Simulation summary

1. HfAuIn [Cmcm]: optB86b-vdW (remark: doubtful: it includes the strain energy of another functional's geometry) energy relative to the F-43m structure 46.36 meV/atom